DFT results

| crystal | symmetry | method | result |
|---|---|---|---|
| SnSi2Ge6C | Cm | DFT-r2SCAN | mean nearest-neighbor distance dNN(Si) 2.379 Å; mean nearest-neighbor distance dNN(Ge) 2.290 Å |
| Ba3Au3In6SiGe2 | Fmm2 | DFT-r2SCAN | mean nearest-neighbor distance dNN(Si) 2.464 Å |